Computed values

According to HSE06 hybrid DFT, Ni$_{2}$Ag$_{5}$ (space group C2/m, monoclinic) has an energy of formation of 0.2 eV per atom. According to LAK, Re$_{3}$Sn (space group Pm$\bar{3}$n, cubic) has an energy of formation of 0.7 eV per atom. According to r2SCAN meta-GGA, Ba$_{2}$Mg$_{2}$P$_{2}$O (space group P6$_{3}$/mmc, hexagonal) has an energy of formation of -1.7 eV per atom. At the DFT (PBEsol) level, KCl2 (space group C2/m) shows an energy of formation of -1.4 eV per atom. According to DFT (PBEsol), ordered Ga$_{0.5}$Al$_{0.5}$P (space group P$\bar{4}$m2, tetragonal) has an energy of formation of -0.5 eV per atom. According to optB86b-vdW, D019 WIr$_{3}$ has an energy of formation of -0.4 eV per atom. According to r2SCAN meta-GGA, ordered In$_{0.875}$Al$_{0.125}$ (space group Fm$\bar{3}$m, cubic) has an energy of formation of 0.1 eV per atom. At the DFT (PBEsol) level, GdNiAs (space group P63/mmc) shows an energy of formation of -1.1 eV per atom. According to r2SCAN meta-GGA, Mg$_{3}$ZnS$_{3}$Te (space group R3m, rhombohedral) has an energy of formation of -1.3 eV per atom. According to AM05, In3Ga3AlAs7 (space group R3m) (remark: doubtful: it includes the strain energy of another functional's geometry) has an energy of formation of -0.3 eV per atom. According to TPSS, ordered Si$_{0.625}$Ge$_{0.375}$ (space group P$\bar{4}$3m, cubic) (remark: doubtful: it includes the strain energy of another functional's geometry) has an energy of formation of 0.0 eV per atom. According to WC, Sn$_{5}$C$_{3}$Ge$_{2}$ (space group I$\bar{4}$m2, tetragonal) has an energy of formation of 0.7 eV per atom. At the HSE06 hybrid DFT level, TiAgSn (space group F$\bar{4}$3m, cubic) (remark: not the ground state) shows an energy of formation of 0.1 eV per atom. At the DFT-LDA level, Cs2NaAlBr5F (space group I4mm) shows an energy of formation of -2.1 eV per atom. According to HSE06 hybrid DFT, WVCSi (space group Pmm2) (remark: doubtful: it includes the strain energy of another functional's geometry) has an energy of formation of -0.1 eV per atom. At the HSE06 hybrid DFT level, TiZn3 (space group P63/mmc) (remark: doubtful: it includes the strain energy of another functional's geometry) shows an energy of formation of -0.2 eV per atom.